Simulation summary

r2SCAN+rVV10 run on CsTaMoSe2S2 (Pmm2), V_Se⁰, Se-rich finished: formation energy E_f = 3.02 eV
r2SCAN+rVV10 run on AlCr2N3 (P-3m1), V_N⁰, N-rich finished: formation energy E_f = 2.95 eV
r2SCAN+rVV10 run on NaBiS2 (C2/m), V_Bi⁰, Bi-rich finished: formation energy E_f = 3.35 eV
r2SCAN meta-GGA run on Ti4SnO10 (P-1), V_O⁰, O-rich finished: formation energy E_f = 4.10 eV